1. fully strained Si₀.₅Ge₀.₅ on Si(001), Si atom (bonded to 2 Si at 2.36 Å and 1 Ge at 2.48 Å; 2.1 Å from the defect's centre; 6.0 Å into the Si0.5Ge0.5 from the interface) at a Ge vacancy (charge -2; 4.9 Å into the Si0.5Ge0.5 from the interface) in a stack: HSE06 (remark: one small model of the interface) Si IAO charge (ground state) -0.06 e
2. HfO₂/SiO₂ on (001) Si₀.₇₅Ge₀.₂₅ coherently strained to silicon, Si atom (bonded to 1 O at 1.61 Å, 1 F at 1.81 Å and 2 Si at 2.33 to 2.38 Å; bonded to the added F; 0.5 Å into the Si0.75Ge0.25 from the Si0.75Ge0.25/SiO2 interface at the channel's upper face) at an O vacancy with added F (charge +1; at the Si0.75Ge0.25/SiO2 interface at the channel's upper face) in a stack: HSE06 (remark: one small model of the interface; the alloy is an ordered stand-in) Si IAO charge (ground state) 1.00 e
3. SiO₂-on-silicon system with (111) substrate orientation, Si atom (bonded to 4 O at 1.59 to 1.75 Å; 2.3 Å from the defect's centre; 1.8 Å into the amorphous SiO2 from the interface) at interstitial H (charge +1; 1.4 Å into the amorphous SiO2 from the interface) in a stack: HSE06 (remark: one small model of the interface) Si IAO charge (ground state) 1.84 e